DFT results

DFT-PBEsol gives silver replacing zinc (site 1 of 3) in MgLa2Pt3Zn4 (C222, #21) (1 in 12) an average DOS within approximately ±0.4 eV of the Fermi level of 0.503 states/eV per atom. PET-MAD-S 1.6 (machine-learned potential) predicts that WMo6 (I4/mmm, #139) (remark: without LO-TO splitting) has a maximum zone-center phonon frequency (no LO-TO splitting) of 230 1/cm. hybrid DFT (HSE06) gives Zr2Co2Au (P4/mbm) (remark: doubtful: it includes the strain energy of another functional's geometry) a formation energy of -0.18 eV/atom. hybrid DFT (HSE06) predicts that InBiS2(010) (C2/m, #12) (9.3 Å film) has a calculated bandgap of 0.26 eV. DFT (r2SCAN) predicts that a neutral Pt vacancy (site 3 of 3) in VPt5Ni6 (Immm) (36-atom cell) has an average DOS within approximately ±0.4 eV of the Fermi level of 1.298 states/eV per atom. DD-PBE0 gives eldfellite (NaFeS2O8) (remark: not the ground state) a calculated largest spacing between adjacent energy levels near the Fermi level of 4.092 eV, a calculated HOMO-LUMO gap of 4.092 eV and a maximum local spin moment of 4.219 μ_B. hybrid DFT (HSE06) gives Cs2AgNbS4(010) (Fddd, #70) (17.6 Å film) a surface energy per unit area of 0.19 J/m². SevenNet-0 (machine-learned potential) gives CaZn3Ga (Fmm2, #42) a mean atomic volume of 19.3 Å^3/atom. DFT (r2SCAN) predicts that ScGa3Al2P6 (C222) has a formation energy of -0.65 eV/atom. DFT (r2SCAN) gives Mn3Si4(001) (I4/mmm, #139) (9.2 Å film) a surface energy per unit area of 2.39 J/m². PET-OMAD-S (machine-learned potential) predicts that Ta2S3 (P21/m) has a polycrystalline shear modulus in the Voigt-Reuss-Hill approximation of 51.45 GPa, a Hill Young's modulus EH of 132.9 GPa, a polycrystalline Poisson's ratio ν (Hill average) of 0.292, a polycrystalline longitudinal sound velocity of 4.436 km/s, an isotropic aggregate VS of 2.406 km/s and a Debye temperature from elastic wave velocities of 310.1 K. DFT-PBEsol predicts that Mn substituting for Ag in Ag2HgSnSe2Te2 (C2) (1 in 8) has a ΔE_sub of 0.23 eV. AM05 gives Mo2Mn3Co (R-3m) an average DOS within approximately ±0.4 eV of the Fermi level of 1.175 states/eV per atom. SCAN+rVV10 predicts that rhenium replacing titanium in TiSi2 (P3_212, #153) (1 in 9) has an average DOS within approximately ±0.4 eV of the Fermi level of 0.324 states/eV per atom. DFT (r2SCAN) gives antimony replacing selenium (site 1 of 6) in a sheet of WMo4S4Se6 (1 in 12) (remark: doubtful) an ionisation energy of 5.80 eV. DFT (r2SCAN) predicts that LaPtGe3(100) (P2/m, #10) (4.2 Å film) has an average DOS within approximately ±0.2 eV of the Fermi level of 0.551 states/eV per atom.